ordered RbCd0.5Zn0.5F3 (Fm-3m) | MS2 | calculated band gap: 3.58 eV
F6PbSr (R-3) | MGGAC | calculated smallest direct gap: 4.210 eV
Ga4S4TeSe (Imm2) | LAK (remark: doubtful: it includes the strain energy of another functional's geometry) | energy of formation: -0.79 eV/atom
Al2Ga2In3Sb7 (R3m) | HSE | calculated smallest direct gap: 0.403 eV